Calculations on a sheet of BiSbSeTe$_{2}$ (space group R3m, no. 160) (2 layers) with r2SCAN+D3(BJ) (remark: doubtful) yield an IP of 4.64 eV.

With revTPSS, we obtain for a (001) slab of lithium aluminum oxide (LiAlO$_{2}$) (space group P4$_{1}$2$_{1}$2, no. 92) (9.4 Å film) an IP of 6.32 eV.

With PBE, we obtain for a sheet of B4PN3 an IP of 5.24 eV.

Calculations on the (010) surface of Si2N2O (space group Cmc21) (8.3 Å film) with PBE yield an IP of 6.53 eV.

With HSE06, we obtain for the (11-20) surface of Pb2SSe (space group R-3m) (4.3 Å film) an IP of 5.29 eV.

Calculations on a (110) slab of aluminum tantalate (AlTaO$_{4}$) (space group I4$_{1}$md, no. 109) (6.9 Å film) with HSE06@PBE yield an IP of 9.23 eV.

Calculations on a (001) slab of caesium oxide (Cs$_{2}$O) (space group Pnnm, no. 58) (4.2 Å film) with HSEsol yield an IP of 1.99 eV.

With WC, we obtain for a sheet of Sn2MgCdO4 (remark: doubtful) an IP of 5.11 eV.